| crystal | system | functional | smallest-magnitude principal value of the ¹³C hyperfine tensor [MHz] | ¹³C hyperfine tensor eigenvalue with the second-largest absolute value [MHz] | ¹³C hyperfine tensor eigenvalue with the largest absolute value [MHz] | core-polarization contribution to the ¹³C isotropic hyperfine coupling constant [MHz] |
|---|---|---|---|---|---|---|
| cubic diamond (C) | arsenic–nitrogen defect pair (As_C–N_C), charge +1, spin 1/2, about Cs symmetry, nucleus: C with 4 C at 1.53 to 1.55 Å, 2.33 Å from the atom with the most spin, mean of 2 alike | DFT-HSE06 | 36.0 | 36.3 | 47.5 | -2.91 |
| 4H-SiC | carbon–carbon defect pair (C_Si–Cᵢ), 4H polytype, charge +1, spin 1/2, on the quasi-cubic site of Si, about Cs symmetry, nucleus: C with 1 C at 1.47 Å and 3 Si at 1.90 to 2.02 Å, 2.34 Å from the atom with the most spin | DFT-HSE06 | 47.1 | 47.8 | 59.5 | -3.01 |